Computed values

Q: What does r²SCAN on HSE06 geometries give for Be on Ga's site next to Mn on Ga's site in wurtzite GaN (P63mc) (charge +1, spin 1, about Cs symmetry, nucleus: Ga with 4 N at 1.92 to 2.02 Å, 3.16 Å from the atom with the most spin, mean of 2 alike) (remark: the isotropic part lacks core polarization; in a test radical the isotropic part was over 25% off the all-electron value)?
A: The isotropic ⁶⁹Ga hyperfine coupling a is 37.3 MHz and the axial ⁶⁹Ga hyperfine coupling b (A∥ = a + 2b) is 2.37 MHz.

Task: estimate the RPBE//rev-vdW-DF2 result for the reaction Mo(CH2CHCH2)Cp(CO)2* → MoCp(CO)2* + CH2CHCH2* on Mo(321) precovered with 1.8 CH2CHCH2 per nm² (1.67 nm² cell) (remark: the layer rearranges into a higher form than its reference, and a lower one may exist; an adsorbate's ring lies on the surface, and has nearly left its metal; the barrier may be far too high, as the path may not begin at the reactant's lowest pose; the search may have missed a lower arrangement of the layer; the saddle is mainly another motion than the bond's breaking).
Answer: activation barrier from the adsorbed reactant 0.65 eV

Task: estimate the scalar-relativistic CCSD(T) result for an isolated pair of neutral Re and Ir atoms (lowest electronic state found, relative to the separate atoms) (remark: not checked against measurements; lacks spin-orbit coupling, which matters here).
Answer: interaction energy (1.1 Å apart) 178.6 eV, interaction energy (1.2 Å apart) 108.0 eV, interaction energy (1.4 Å apart) 37.46 eV, interaction energy (1.5 Å apart) 20.81 eV, interaction energy (1.6 Å apart) 10.63 eV and interaction energy (1.8 Å apart) 0.910 eV

Q: What does DFT-HSE06 give for Hf0.5Zr0.5O2, tetragonal, S.G. P42/nmc, cation sites 9.38% Y and 9.38% V (stress-free, one quasi-random Hf13Zr13Y3V3O64 cell) (remark: not checked against measurements; the tetragonal cell is distorted, and is tetragonal only on average)?
A: The mean optical permittivity is 4.61.